DFT results

C9H11ClN2O (P-1) was studied in r2SCAN+rVV10, where its hole mass (at 13° from a) equals 1.2 m_e and its hole mass (at 13° from [011]) equals 1.9 m_e. Within r2SCAN, Li2TlGaO4 (I-42m) is found to have a hole mass (in the ab plane) of 2.0 m_e and a hole mass (along c) of 1.7 m_e. Within r2SCAN, Cs3In5Ga4 (I-4m2) is found to have a hole mass (in the ab plane) of 0.24 m_e and a hole mass (along c) of 0.80 m_e. SrSnS2 (P2_1/c) was studied in r2SCAN+rVV10, where its hole mass (along b) equals 0.31 m_e, its hole mass (at 18° from [10−1]) equals 0.34 m_e and its hole mass (at 18° from [101]) equals 0.38 m_e. Within r2SCAN+rVV10, Ca4SbNSe (Cmcm) is found to have a hole mass (along c) of 0.26 m_e, a hole mass (along a) of 0.66 m_e and a hole mass (along b) of 0.73 m_e. C12H12CuN4O4 (C2/c) was studied in r2SCAN+rVV10, where its hole mass (along c) equals 1.4 m_e. Within r2SCAN+rVV10, Al2S2ICl (Cm) is found to have a hole mass (along b) of 0.26 m_e and a hole mass (along c) of 7.2 m_e. Within r2SCAN+rVV10, TbTeI (Pmmn) is found to have a hole mass (along a) of 0.27 m_e, a hole mass (along b) of 0.57 m_e and a hole mass (along c) of 38 m_e. Ag8SnSe6 (Pmn2_1) was studied in r2SCAN, where its hole mass (along c) equals 1.9 m_e, its hole mass (along b) equals 1.9 m_e and its hole mass (along a) equals 2.4 m_e. Within r2SCAN+rVV10, BaHoCuTe3 (Cmcm) is found to have a hole mass (along a) of 0.26 m_e, a hole mass (along c) of 0.68 m_e and a hole mass (along b) of 0.82 m_e. Within r2SCAN, Bi3(O2)(PO4)3 (C2) is found to have a hole mass (along b) of 45 m_e. Sn2VF6 (C2/m) was studied in r2SCAN+U+rVV10, where its hole mass (along b) equals 5.2 m_e, its hole mass (at 13° from c) equals 11 m_e and its hole mass (at 13° from the normal to the bc plane) equals 27 m_e. Within r2SCAN+rVV10, RbLaHgTe3 (Cmcm) is found to have a hole mass (along a) of 0.26 m_e, a hole mass (along b) of 1.6 m_e and a hole mass (along c) of 2.1 m_e. Pb2GdTaO6 (C2/m) was studied in r2SCAN, where its hole mass (along b) equals 0.85 m_e, its hole mass (at 8° from c) equals 0.92 m_e and its hole mass (at 8° from the normal to the bc plane) equals 1.0 m_e. Within r2SCAN+rVV10, BaH2Br4 (Fdd2) is found to have a hole mass (along c) of 0.92 m_e, a hole mass (along b) of 4.2 m_e and a hole mass (along a) of 6.5 m_e. YAgS2 (P2/m) was studied in r2SCAN, where its hole mass (along b) equals 0.47 m_e, its hole mass (at 9° from a) equals 0.67 m_e and its hole mass (at 9° from the normal to the ab plane) equals 1.9 m_e. Within r2SCAN, RaYF5 (C2/c) is found to have a hole mass (at 23° from the normal to the bc plane) of 4.8 m_e, a hole mass (at 14° from [10−1]) of 17 m_e and a hole mass (along b) of 23 m_e. Within r2SCAN+rVV10, C3H6N4O5 (P21/c) is found to have a hole mass (at 15° from c) of 11 m_e, a hole mass (along b) of 25 m_e and a hole mass (at 15° from the normal to the bc plane) of 28 m_e. C14H8AuFeN7 (C2/m) was studied in r2SCAN+rVV10, where its hole mass (along c) equals 1.7 m_e, its hole mass (normal to the bc plane) equals 6.5 m_e and its hole mass (along b) equals 8.6 m_e. thallium nitrite (P3_121) was studied in r2SCAN, where its hole mass (in the ab plane) equals 3.5 m_e and its hole mass (along c) equals 2.1 m_e. MgO (P42/mnm) was studied in r2SCAN, where its hole mass (in the ab plane) equals 2.3 m_e and its hole mass (along c) equals 6.8 m_e. Within r2SCAN+rVV10, BaSe2S (Cc) is found to have a hole mass (at 11° from a) of 0.53 m_e, a hole mass (along b) of 0.88 m_e and a hole mass (at 11° from the normal to the ab plane) of 2.3 m_e. Within r2SCAN, Rb3AgPu2O9 (P-3m1) is found to have a hole mass (in the ab plane) of 6.2 m_e and a hole mass (along c) of 3.5 m_e. SrY2Se4 (Cmcm) was studied in r2SCAN+rVV10, where its hole mass (along c) equals 0.40 m_e, its hole mass (along b) equals 1.5 m_e and its hole mass (along a) equals 2.5 m_e.